Simulation summary

DFT (r2SCAN) gives RuCoCaSi2 (I-4m2) a bulk modulus B of 121 GPa.